DFT results

Calculations on Ta at the Σ5 (210)[001] symmetric tilt grain boundary in bcc W (1.11 at/nm² of solute) with DFT-PBEsol (remark: the same calculation in r2SCAN missed its lab check) yield a segregation energy at the most stable site, relative to the most stable site in bulk W (negative = bound) of -0.28 eV.